| formula | space group | method | result |
|---|---|---|---|
| C8H8BrN3O2S | P-1 | r2SCAN+rVV10 | minimum H–O interatomic distance 0.99 angstrom; minimum H–N interatomic distance 1.01 angstrom; minimum C–H interatomic distance 1.08 angstrom; minimum C–O interatomic distance 1.23 angstrom; minimum C–N interatomic distance 1.33 angstrom; nearest-neighbour C–C distance 1.38 angstrom |
| La5Si3N | I4/mcm | DFT-r2SCAN | heat of formation -0.9 eV per atom |
| ordered LaSb0.5As0.25P0.25 | P2/m | r2SCAN+rVV10 | Fermi-level DOS projected onto P 3p orbitals (per eV per P atom) 0.033 |
| K2TlGaF6 | R-3 | r2SCAN with spin–orbit coupling | valence-band spin splitting 0.00 meV; k-linear spin-splitting coefficient of the valence band 0.00 eV Å; spin splitting ΔCB 0.00 meV; k-linear conduction-band spin-splitting coefficient 0.00 eV Å |